First-principles data

- ordered Sn0.25Si0.75O2 (C2/m, #12): PBEsol volume 8.8 Å³/atom